DFT results

Crystal & Space group & System & Functional & Result \\
\hline
CePtSi & I4_1md & - & HSE & density of states within about 0.4 eV of the Fermi energy 0.913 states/eV per atom \\
CHf4N2 & I-4m2 & - & r²SCAN & unit-cell edge length a 4.537 Å; lattice constant c 9.156 Å; density 13.29 g/cm³; average nearest-neighbour interatomic distance 2.233 Å; average bond length from Hf to its 4 closest atoms 2.264 Å \\
HfSe2Te6Ti2Zr & Pm & superlattice period 2 + 2 & rev-vdW-DF2 & ΔHf -0.9 eV per atom \\
orthorhombic LaO4Ta & - & - & HSE & ΔHf -3.4 eV per atom \\